Simulation summary

Within DFT (PBEsol), monoclinic ordered Zr0.5Ti0.5O2 (#12) is found to have a lattice constant a of 10.86 Å, a b of 3.879 Å, a lattice parameter c of 7.757 Å, a crystal density of 4.426 g cm⁻³, an average distance from each atom to its closest neighbor of 1.959 Å and an interaxial angle β in the conventional cell of 111.1 °. When Zr0.5Ti0.5O2 (orthorhombic, Pbcn) is measured, the density is 5.06 g/cm³.
tetragonal Ti2PdZn (#123) was studied in DFT (PBEsol), where its lattice constant a equals 3.188 Å, its lattice parameter c equals 5.943 Å, its crystal density equals 7.354 g cm⁻³, its average distance from each atom to its closest neighbor equals 2.695 Å and its shortest interatomic contact equals 2.691 Å.
Within DFT (PBEsol), a slab cut parallel to the (001) plane of ZrSb (approximately 8 Å thick) is found to have a lattice constant a of 5.614 Å, a b of 5.614 Å, an average distance from each atom to its closest neighbor of 2.886 Å and a distance between the outermost atomic planes of 7.030 Å.
Within DFT (PBE), ScGaN2 (P4/mmm) is found to have a lattice constant a of 3.120 Å, a lattice parameter c of 4.448 Å, a crystal density of 5.470 g cm⁻³, an average distance from each atom to its closest neighbor of 2.206 Å and a mean Ga–neighbor distance (6 nearest neighbors) of 2.212 Å.
Within DFT (PBE), P incorporated on the Te sublattice (site 6 of 6) in trigonal ordered Hg0.5Zn0.5Te (#156) (x_P = 5.56%) is found to have a lattice constant a of 4.463 Å, a lattice parameter c of 22.28 Å, an average distance from the dopant site to its 4 nearest neighbors of 2.414 Å and a change in average atomic volume of -2.596 %.
Within PBE+D3(BJ), Br incorporated on the Se sublattice (site 2 of 3) in trigonal InGa3TeSe3 (#156) (1-in-12 replacement) is found to have a lattice constant a of 3.927 Å, a lattice parameter c of 16.35 Å, an average distance from the dopant site to its 3 nearest neighbors of 2.808 Å and a change in average atomic volume of 0.127 %.
P incorporated on the Se sublattice (next to 1 Bi and 2 Sb) in monoclinic BiSbSe2Te (#10) (x_P = 25%) was studied in PBE+D3(BJ), where its lattice constant a equals 7.140 Å, its b equals 4.074 Å, its lattice parameter c equals 9.839 Å, its average distance from the dopant site to its 3 nearest neighbors equals 2.706 Å and its change in average atomic volume equals -4.615 %.
Within DFT (PBE), N incorporated on the O sublattice in orthorhombic Li2PdO2 (#71) (1-in-18 replacement) is found to have a lattice constant a of 3.023 Å, a b of 3.801 Å, a lattice parameter c of 9.295 Å, an average distance from the dopant site to its 6 nearest neighbors of 2.057 Å and a change in average atomic volume of 0.480 %.